{"formula": "bare β-Si3N4(10-10)", "case": "surface N atom (bonded to 2 Si, and to Si of the adsorbate; level with the adsorbate-free surface's top heavy atom) beside reacted SiH2Cl2 (split into ClH2Si (on N) and Cl (on Si)), coverage 0.76 per nm²", "xc": "r2SCAN+rVV10", "remark": "other products may be lower", "shortest bond length N-Si [Å]": 1.70, "longest bond length N-Si [Å]": 1.72, "bond length N-Si (to the adsorbate) [Å]": 1.74}